formula	system	theory	remark	C_Q(¹⁷O) [MHz]
amorphous InGaZnO4 of low density (5.53 g/cm³)	O atom (bonded to 2 In and 2 Zn; 2.96 Å from the defect) at interstitial H (charge -1; as a hydroxyl; nearest metals Ga at 2.6 Å, Ga at 2.7 Å, Zn at 2.8 Å, In at 2.9 Å and In at 3.0 Å)	HSE06 on r2SCAN geometries	such values missed their lab check; a learned potential made the glass; metals trap two of the electrons, and in HSE06 such forms are almost never as stable as charge +1; includes a lasting rearrangement of the glass	2.36